Computed values

We ran MACE-MPA-0 (machine-learned potential) on a neutral missing O atom (V(O)) (next to 1 Ga and 3 In) in InGaZnO₄ (space group R3m) (28-atom cell, from the pure elements) and found that its formation energy E_f is 4.59 eV. When C on the N site (C(N)) in WC-type NbN (1 in 18) is calculated with DFT (PBEsol), the substitution energy E_sub is 1.93 eV. We ran r2SCAN+D3(BJ) on a sheet of HfZrSn2S8 (space group Pm) (1 layer) and found that its formation energy is -1.14 eV/atom. When a (11-20) slab of Cd₄SSeTe₂ (space group R3m) (6.6 Å film) is calculated with r2SCAN meta-GGA, the electron affinity (EA) is 3.84 eV. When a neutral Ti-on-Sr antisite defect (Ti(Sr)) in cubic SrTiO₃ (40-atom cell) is calculated with DFT (PBE), the total spin moment m_s of the cell is 1.996 μB and the max. atomic spin moment m_s is 1.521 μB. When a (0001) slab of ilmenite-type ZnTiO₃ (space group R-3) (13.8 Å film) is calculated with PBE+U, the VBM depth below vacuum is 6.14 eV. We ran DFT (PBE) on a neutral missing N atom (V(N)) in AlBN₂ (space group P-4m2) (under -1.2% of biaxial strain in the (001) plane, 64-atom cell) and found that its total spin moment m_s of the cell is 1 μB and its max. atomic spin moment m_s is 0.129 μB. We ran DFT (PBEsol) on Mn on the Mo site (Mn(Mo)) (site 1 of 2) in MoN (space group P6₃/mmc) (under -0.8% of biaxial strain in the (0001) plane, 1 in 16) and found that its a is 2.809 Å, its c lattice constant is 11.31 Å, its mean dopant–neighbour distance over the 6 closest atoms is 2.133 Å and its ΔV/V (per-atom volumes) is -0.383 %. We ran r2SCAN meta-GGA on a (110) slab of NiCu₂ (space group Fm-3m) (11.3 Å film) and found that its surface energy per unit area is 1.47 J/m^2. Experiment gives As (R-3m) a work function of 4.72 eV (photoelectric). We ran DFT (PBEsol) on a (11-20) slab of gray As (9.5 Å film) and found that its electron work function is 4.80 eV. When Ba4SeS7 (space group P1) is calculated with MACE-MPA-0+D3(BJ) (machine-learned potential), the formation energy is -1.54 eV/atom. When the (100) surface of Zn3STe2 (space group I-4m2) (4.2 Å film) is calculated with DFT (PBEsol), the VBM depth below vacuum is 5.29 eV. We ran DFT (PBEsol) on In on the Ag site (In(Ag)) in Pt₂AgZn (space group Pmmm) (under +1% of biaxial strain in the (100) plane ({100} on the underlying tetragonal axes), 1 in 8) and found that its density of states within about 0.4 eV of the Fermi energy is 0.342 states/eV per atom. When RbNiCl3 (space group P63/mmc) is calculated with LDA (VWN)+U (remark: not the ground state), the magnetization M is 0.40 μB/atom. We ran HSE06@PBE on In3Al2GaZn3O12 (space group Cm) and found that its calculated energy band gap is 3.51 eV. We ran DFT (PBE) on Ti₂CN (space group R-3m) and found that its density of states within about 0.2 eV of the Fermi energy is 0.341 states/eV per atom and its mean Fermi speed is 5.867 10⁵ m/s.